Calculated properties

a-InGaZnO4 (cooling rate 3 K/ps), O atom (bonded to 3 In; 2.94 Å from the defect) at an O vacancy (charge 0; the missing O was bonded to 3 In and 1 Zn; nearest metals Zn at 1.7 Å, In at 1.8 Å, In at 2.6 Å, In at 3.1 Å and In at 3.3 Å); r²SCAN (remark: such values missed their lab check; a learned potential made the glass); C_Q(¹⁷O): 3.72 MHz; asymmetry parameter of the nuclear quadrupole interaction: 0.33